Simulation summary

r2SCAN, with independent particles run on BaLaSn (space group I4/mmm) finished: film's extinction coefficient k at 193 nm = 1.82, film's refractive index n at 193 nm = 0.76, thickness for an optical density of 3 at 193 nm = 63 nm
r2SCAN, with independent particles run on orthorhombic chrome carbide finished: film's extinction coefficient k at 193 nm = 2.58, film's refractive index n at 193 nm = 2.08
r2SCAN, with independent particles run on Fe7Mn6 (space group #139) finished: film's extinction coefficient k at 193 nm = 1.69, film's refractive index n at 193 nm = 1.07